r²SCAN+rVV10 + SOC gives a vacancy of S beside a vacancy of S in the same plane in free-standing monolayer MoSSe (Janus 2H) (remark: such values missed their lab check) a transition level above valence band (-1/-2) of 2.20 eV, a transition level below conduction band (-1/-2) of -0.60 eV and a transition level relative to the vacuum level (-1/-2) of -3.61 eV.

rev-vdW-DF2 gives interstitial C inside the layer in free-standing monolayer 2H-MoSe2 (remark: the same atoms are lower as another defect; such values missed their lab check) a transition level above valence band (+1/0) of -0.09 eV, a transition level below conduction band (+1/0) of 1.58 eV and a transition level relative to the vacuum level (+1/0) of -5.62 eV.

HSE06 gives F in an interstitial position (F_i) in GaAs (remark: a lower state may be missing; spin-orbit coupling matters here, and is left out; this method missed its lab check) a transition level above valence band (+1/-1) of 0.19 eV and a transition level below conduction band (+1/-1) of 1.16 eV.

HISS predicts that P on O's site in alpha-Al2O3 in R-3c (net spin 0 μB at charge +7 and 1 μB at charge +6) (remark: it has rearranged away from the named sites; one charge is never the lowest (negative U); the same atoms are lower as another defect; an unsure charge correction; this method missed its lab check) has a transition level above valence band (+7/+6) of 4.12 eV and a transition level below conduction band (+7/+6) of 5.32 eV.

dielectric-dependent range-separated hybrid r²SCAN gives an adsorbed platinum atom on freestanding single-layer arsenene (β phase) (remark: the same atoms are lower as another defect; such values missed their lab check) a transition level above valence band (0/-1) of 2.17 eV, a transition level below conduction band (0/-1) of 0.91 eV and a transition level relative to the vacuum level (0/-1) of -4.12 eV.

HSE06 predicts that interstitial Al in α-quartz SiO2 in P3221 (remark: a lower state may be missing; the host's gap may be too narrow; this method missed its lab check) has a transition level above valence band (+3/+1) of 3.31 eV, a transition level below conduction band (+3/+1) of 4.50 eV, a transition level above valence band (+1/-1) of 5.83 eV and a transition level below conduction band (+1/-1) of 1.98 eV.

r2SCAN predicts that interstitial O in amorphous In-Zn oxide (In:Zn = 1:1) (at a site where it rests at charge 0 as a peroxide ion, with O bonded to Zn at 2.04 Å, In at 2.21 Å, Zn at 2.27 Å, and O bonded to Zn at 2.07 Å, In at 2.17 Å, Zn at 2.28 Å) (remark: a learned potential made the glass; not checked against measurements, and a related check on crystals missed; one site in one model; in a larger cell the conduction band may take its electrons) has a transition level above valence band (0/-2) of 0.51 eV.

DD-r²SCAN gives interstitial N in monoclinic HfO2 in P21/c (net spin 0 μB at charge +1 and 1 μB at charge 0, in a metastable form at charge +1) a transition level above valence band (+1/0) of 2.69 eV and a transition level below conduction band (+1/0) of 3.89 eV.